Simulation summary

According to PET-OMAD-S (machine-learned potential), MgCdHgS3 (P-4m2) has a shear modulus (Hill average) of 15.95 GPa, a Young's modulus (Hill average) of 43.81 GPa, an elastic constant C11 of 85.09 GPa, an elastic constant C12 of 38.37 GPa, an elastic constant C13 of 51.83 GPa and an elastic constant C33 of 66.56 GPa. At the r²SCAN level, Ca2Au (Cmce, no. 64) (-0.5% uniaxial strain parallel to [100]) shows a volume of 34 Å³/atom.